compound, space group, theory, correction by AFQMC to the cohesive energy [eV per atom]
Mg3SbN, Pm-3m, AFQMC on cohesion (against r2SCAN), 0.02